Calculated properties

- Rb2TeO4 (space group I4/mmm): DFT (PBEsol) Debye temperature from elastic constants 339.3 K
- vacancy-ordered double perovskite Rb2SeBr6 (space group Fm-3m), -1.2% uniaxial strain along [111]: LAK harmonic average of the effective mass of holes over crystal directions 1.825 m_0
- Al4IrRh3 (space group No. 123), -2% (110) biaxial strain: TM density of electronic states g(E) within roughly 0.2 eV on either side of the Fermi level 0.276 states/eV per atom
- pyrite iridium dioxide: vdW-DF-cx density of electronic states g(E) within roughly 0.4 eV on either side of the Fermi level 0.620 states/eV per atom